## orthorhombic Ni$_3$Ir (Imm2, no. 44)
r²SCAN results
energy width ΔE of the hyperbolic window: 0.00 eV
mean ε2 over 800–2500 nm (interband only, no Drude term): 68

## orthorhombic LaYPdAu (Amm2, no. 38)
r²SCAN results
energy width ΔE of the hyperbolic window: 0.00 eV
mean ε2 over 800–2500 nm (interband only, no Drude term): 34